Q: What does DFT (r2SCAN) give for a two-dimensional structure of rhombohedral chromic chloride (space group R-3, No. 148) (2 ML)?
A: The total magnetic moment per atom is 0.75 μB/atom.

Task: estimate the PET-MAD-S 1.6 (machine-learned potential) result for the (100) surface of PdSeS (space group Pca21, No. 29) (8.8 Å thick film).
Answer: surface energy γ 0.68 J/m²

Task: estimate the HSE06@PBE result for a two-dimensional structure of PbBrI (space group R3m, No. 160) (1 layer thick) (remark: doubtful).
Answer: electron affinity χ 3.57 eV

Q: What does DFT (LDA) give for Ti5Ge3 (space group P63/mcm, No. 193)?
A: The electronic DOS in a window of about ±0.4 eV centered on the Fermi energy is 0.791 states/eV per atom.